Calculated properties

Formula & Case & Functional & Remark & Result \\
\hline
a rearranged form of amorphous SiO2 with F, after adsorbing 2.8 HF per nm² & 1.45 nm² cell & r2SCAN+rVV10 & a rebuilt layer, which a real surface needn't reach; one patch of a glass that a learned potential made & initial-state mean Bader charge of the surface oxygen atoms that go on to bond 1 added H -1.68 e; average Bader charge on surface O atoms with 1 added H, after surface modification -1.48 e; mean interatomic distance, prior to modification, along the O–Si back bonds that stay intact, for surface O binding 1 added H 1.619 Å; average backbond length to Si after the modification for surface O bound to 1 of the added H (intact backbonds only) 1.599 Å \\
Si(100)-(2×1), with one H on each dimer atom, after replacing 1.7 H per nm² by F & 1.18 nm² cell & r2SCAN+rVV10 & - & initial-state mean Bader charge of the surface silicon atoms that go on to bond 1 added F 0.68 e; average Bader charge on surface Si atoms with 1 added F, after surface modification 0.81 e; average initial length of the Si–Si back bonds left unbroken by the modification, for surface Si atoms that bond to 1 added F 2.373 Å; ⟨d(Si–Si)⟩ of the intact back bonds after modification for surface Si bonded to 1 of the added F atoms 2.375 Å \\
initially bare Cu(111), after adsorbing 4.6 Cl per nm² & 0.66 nm² cell & r2SCAN+rVV10 & - & initial-state mean Bader charge of the surface copper atoms that go on to bond 1 added Cl -0.03 e; average Bader charge on surface Cu atoms with 1 added Cl, after surface modification 0.15 e; average initial length of the Cu–Cu back bonds left unbroken by the modification, for surface Cu atoms that bond to 1 added Cl 2.513 Å; ⟨d(Cu–Cu)⟩ of the intact back bonds after modification for surface Cu bonded to 1 of the added Cl atoms 2.520 Å \\
Si0.5Ge0.5(100)-(2×1), with one H on each dimer atom, after adsorbing 19.6 O per nm² & 1.23 nm² cell & r2SCAN+rVV10 & a rebuilt layer, which a real surface needn't reach; one random arrangement of the alloy & initial-state mean Bader charge of the surface germanium atoms that go on to bond 2 added O -0.03 e; average Bader charge on surface Ge atoms with 2 added O, after surface modification 1.34 e; mean length of the intact back bonds to Ge, Si before the modification (surface Ge bonded to 2 O of the added atoms) 2.430 Å; mean length of the intact back bonds to Ge, Si after the modification (surface Ge bonded to 2 O of the added atoms) 2.476 Å \\
HBr/InP(110) (2.0 molecules nm⁻² adsorbed on the clean surface) & 1.47 nm^2 surface supercell & r2SCAN+rVV10 & - & initial-state mean Bader charge of the surface indium atoms that go on to bond 1 added Br 0.87 e; average Bader charge on surface In atoms with 1 added Br, after surface modification 1.09 e; mean interatomic distance, prior to modification, along the In–P back bonds that stay intact, for surface In binding 1 added Br 2.512 Å; average backbond length to P after the modification for surface In bound to 1 of the added Br (intact backbonds only) 2.557 Å \\
(0001)-oriented α-Al2O3 with 2.9 HBr/nm² adsorbed on a previously adsorbate-free surface & 1.37 nm^2 surface supercell & r2SCAN+rVV10 & - & initial-state mean Bader charge of the surface oxygen atoms that go on to bond 1 added H -1.71 e; average Bader charge on surface O atoms with 1 added H, after surface modification -1.53 e; mean interatomic distance, prior to modification, along the O–Al back bonds that stay intact, for surface O binding 1 added H 1.791 Å; average backbond length to Al after the modification for surface O bound to 1 of the added H (intact backbonds only) 1.961 Å \\
pristine monoclinic HfO2(-111) slab after adding 10.7 HF per nm² as adsorbate & 1.31 nm^2 surface supercell & r2SCAN+rVV10 & a rebuilt layer, which a real surface needn't reach & initial-state mean Bader charge of the surface hafnium atoms that go on to bond 1 added F 2.70 e; average Bader charge on surface Hf atoms with 1 added F, after surface modification 2.75 e; mean interatomic distance, prior to modification, along the Hf–O back bonds that stay intact, for surface Hf binding 1 added F 2.129 Å; average backbond length to O after the modification for surface Hf bound to 1 of the added F (intact backbonds only) 2.148 Å \\
initially bare wurtzite ZnO(10-10), after adsorbing 4.5 HBr per nm² & 1.34 nm² cell & r2SCAN+rVV10 & - & initial-state mean Bader charge of the surface oxygen atoms that go on to bond 1 added H -1.24 e; average Bader charge on surface O atoms with 1 added H, after surface modification -1.27 e; mean interatomic distance, prior to modification, along the O–Zn back bonds that stay intact, for surface O binding 1 added H 1.885 Å; average backbond length to Zn after the modification for surface O bound to 1 of the added H (intact backbonds only) 2.029 Å \\
initially bare Al(110), after adsorbing 4.4 Cl per nm² & 0.90 nm² cell & r2SCAN+rVV10 & - & initial-state mean Bader charge of the surface aluminum atoms that go on to bond 1 added Cl -0.07 e; average Bader charge on surface Al atoms with 1 added Cl, after surface modification 0.64 e; average initial length of the Al–Al back bonds left unbroken by the modification, for surface Al atoms that bond to 1 added Cl 2.789 Å; ⟨d(Al–Al)⟩ of the intact back bonds after modification for surface Al bonded to 1 of the added Cl atoms 2.815 Å \\
pristine rutile TiO2(110) after substitution of 2 F for each of 3.5 O/nm² & 1.15 nm^2 surface supercell & r2SCAN+rVV10 & sensitive to the slab's thickness & initial-state mean Bader charge of the surface titanium atoms that go on to bond 1 added F 2.33 e; average Bader charge on surface Ti atoms with 1 added F, after surface modification 2.39 e; mean interatomic distance, prior to modification, along the Ti–O back bonds that stay intact, for surface Ti binding 1 added F 1.961 Å; average backbond length to O after the modification for surface Ti bound to 1 of the added F (intact backbonds only) 1.984 Å \\
initially bare bixbyite In2O3(111), after adsorbing 6.8 HF per nm² & 1.78 nm² cell & r2SCAN+rVV10 & a rebuilt layer, which a real surface needn't reach & initial-state mean Bader charge of the surface oxygen atoms that go on to bond 2 added H -1.24 e; average Bader charge on surface O atoms with 2 added H, after surface modification -1.23 e; mean interatomic distance, prior to modification, along the O–In back bonds that stay intact, for surface O binding 2 added H 2.096 Å; average backbond length to In after the modification for surface O bound to 2 of the added H (intact backbonds only) 2.182 Å \\
initially clean rutile SnO2(110) with 4.7 adsorbed HCl molecules per nm² & 1.29 nm^2 surface supercell & r2SCAN+rVV10 & sensitive to the slab's thickness & initial-state mean Bader charge of the surface tin atoms that go on to bond 1 added Cl 2.53 e; average Bader charge on surface Sn atoms with 1 added Cl, after surface modification 2.53 e; mean interatomic distance, prior to modification, along the Sn–O back bonds that stay intact, for surface Sn binding 1 added Cl 2.035 Å; average backbond length to O after the modification for surface Sn bound to 1 of the added Cl (intact backbonds only) 2.076 Å \\
AlN(10-10), with one OH on each top Al and one H on each top N, after replacing 4.3 OH per nm² by Cl & 0.93 nm^2 surface supercell & r2SCAN+rVV10 & the starting surface has a lower form & initial-state mean Bader charge of the surface aluminum atoms that go on to bond 1 added Cl 2.52 e; average Bader charge on surface Al atoms with 1 added Cl, after surface modification 2.50 e; mean interatomic distance, prior to modification, along the Al–N back bonds that stay intact, for surface Al binding 1 added Cl 1.893 Å; average backbond length to N after the modification for surface Al bound to 1 of the added Cl (intact backbonds only) 1.889 Å \\
formerly bare MgO(100) after exchanging 11.4 O per nm² for F at 2 F per O & 1.41 nm^2 surface supercell & r2SCAN+rVV10 & a rebuilt layer, which a real surface needn't reach; the slab may be too thin & ⟨q_Bader⟩ before modification, lifted surface Mg bonded to 5 added F 1.74 e; post-modification mean Bader charge, lifted surface Mg bonded to 5 added F 1.79 e \\
β-Si3N4(0001) surface bearing 6.0 NH2 and 6.0 NH per nm², with 4.0 HF per nm² adsorbed & 1.50 nm^2 surface supercell & r2SCAN+rVV10 & - & initial-state mean Bader charge of the surface silicon atoms that go on to bond 1 added F 3.22 e; average Bader charge on surface Si atoms with 1 added F, after surface modification 3.27 e; mean interatomic distance, prior to modification, along the Si–N back bonds that stay intact, for surface Si binding 1 added F 1.723 Å; average backbond length to N after the modification for surface Si bound to 1 of the added F (intact backbonds only) 1.708 Å \\
initially bare monoclinic ZrO2(-111), after replacing 3.0 O per nm² by 2 Br each & 1.33 nm² cell & r2SCAN+rVV10 & - & initial-state mean Bader charge of the surface zirconium atoms that go on to bond 1 added Br 2.65 e; average Bader charge on surface Zr atoms with 1 added Br, after surface modification 2.62 e; mean interatomic distance, prior to modification, along the Zr–O back bonds that stay intact, for surface Zr binding 1 added Br 2.165 Å; average backbond length to O after the modification for surface Zr bound to 1 of the added Br (intact backbonds only) 2.143 Å \\
rearranged bare (010)-oriented beta-Ga2O3 surface that has adsorbed 0.7 × 10¹⁴ HF molecules/cm² & 1.37 nm^2 surface supercell & r2SCAN+rVV10 & a rebuilt layer, which a real surface needn't reach & initial-state mean Bader charge of the surface gallium atoms that go on to bond 1 added F 1.96 e; average Bader charge on surface Ga atoms with 1 added F, after surface modification 2.01 e; mean interatomic distance, prior to modification, along the Ga–O back bonds that stay intact, for surface Ga binding 1 added F 1.934 Å; average backbond length to O after the modification for surface Ga bound to 1 of the added F (intact backbonds only) 1.942 Å \\
initially clean NiAl(110) after adsorption of 26.0 F atoms per nm² & 0.92 nm^2 surface supercell & r2SCAN+rVV10 & a rebuilt layer, which a real surface needn't reach & initial-state mean Bader charge of the surface aluminum atoms that go on to bond 2 added F 1.51 e; average Bader charge on surface Al atoms with 2 added F, after surface modification 2.06 e; mean interatomic distance, prior to modification, along the Al–Ni back bonds that stay intact, for surface Al binding 2 added F 2.517 Å; average backbond length to Ni after the modification for surface Al bound to 2 of the added F (intact backbonds only) 2.533 Å \\